Simulation summary

BaFeRhP2 [I-4m2] was studied in SevenNet-0 (machine-learned potential), where its bulk elastic modulus equals 65 GPa.
Within PBEsol, TlPtAsO6 [P312] is found to have a bulk elastic modulus of 146 GPa.
ordered W$_{0.5}$Mo$_{0.5}$Ru$_3$ [P$\bar{3}$m1, no. 164] was studied in PET-OMAD-S (machine-learned potential), where its bulk elastic modulus equals 304 GPa.
IrMnMoSi [F$\bar{4}$3m, no. 216] was studied in SevenNet-l3i5 (machine-learned potential), where its bulk elastic modulus equals 220 GPa.
AcLi$_2$RbSb$_2$ [C2/m, no. 12] was studied in PBEsol, where its bulk elastic modulus equals 25 GPa.
Ru$_2$Ba$_3$O$_7$ [I4/mmm, no. 139] was studied in PBEsol (remark: doubtful), where its bulk elastic modulus equals 119 GPa.
HfZrTi2As2 [I4mm] was studied in PBEsol, where its bulk elastic modulus equals 152 GPa.
NiCo$_3$Rh$_2$ [C2/m, no. 12] was studied in SevenNet-l3i5 (machine-learned potential), where its bulk elastic modulus equals 223 GPa.